Calculated properties

HSE06 predicts that the CoFe4(10-10) surface [P-3m1] (4.2 Å thick film) (remark: doubtful: the cells may differ in a second way, such as a distortion that only some of them made, so their differences needn't come from the stated change) has a workfunction of 4.7 eV.
r2SCAN gives a neutral La vacancy (V_La) in RuLaMg [P31m] (27-atom host supercell) an average displacement of first-nearest-neighbor atoms away from the defect site of -0.015 Å and a largest atomic shift in the host crystal of 0.719 Å.
r2SCAN predicts that a neutral Zn-on-Ru antisite in Zr3RuZn2 [P-3m1] (36-atom cell) has an average displacement of first-nearest-neighbor atoms away from the defect site of 0.026 Å and a largest atomic shift in the host crystal of 0.032 Å.
When bulk Ni2B (I4/mcm) is measured, the band gap is 0 eV (metallic, no gap). MS1 predicts that the (001) surface of dinickel boride (Ni2B) [Pnma] (9.3 Å thick film) has a calculated bandgap energy of 0.0 eV.
HSEsol predicts that the Cr5Mo4(110) surface [I4/mmm] (18.9 Å thick film) has a calculated bandgap energy of 0.0 eV.
r2SCAN predicts that a neutral In-on-Sb antisite in In4PAsSb2 [P-4m2] (32-atom cell, from the pure elements) (remark: doubtful) has a formation enthalpy of 1.5 eV.
rev-vdW-DF2 gives BiAs2SbSe2Te4 [Pm] an E_form of -0.1 eV atom⁻¹.
r2SCAN predicts that the TiZr2Ge2(101) surface [P4/mbm] (11.6 Å thick film) has a workfunction of 3.7 eV.
r2SCAN predicts that substitutional Au on the Si site (Au_Si) (site 2 of 3) in pentaniobium trisilicide (Nb5Si3) [Fmmm] (substituted fraction x = 1/12) has a density of states within about 0.4 eV of the Fermi energy of 0.359 states/eV per atom.
PBEsol gives the (11-20) surface of TiVC [R3m] (6.0 Å film) a workfunction of 3.3 eV.
PBEsol gives WMoCa2O8 [P2/c] a conduction-band effective mass of 3.25 mₑ.
r2SCAN gives substitutional Ag on the Rh site (Ag_Rh) (site 1 of 2) in CoRh5La8 [I-4] (substituted fraction x = 1/10) a substitutional energy of 1.0 eV.